Simulation summary

Q: What does M05 give for Mg6Hg4SeSTe8 in Pm?
A: The theoretical VBM–CBM gap is 2.41 eV.

Task: estimate the HSE06 result for the (110) surface of VRuRhZn in F-43m (6.3 Å film).
Answer: theoretical VBM–CBM gap 0.00 eV

Task: estimate the LDA result for Ag3AsSe4 in Pmn21.
Answer: theoretical VBM–CBM gap 0.00 eV

Q: What does HSE06+D3(BJ) give for Zr3TiSe2Te6 in P2/m?
A: The theoretical VBM–CBM gap is 0.00 eV.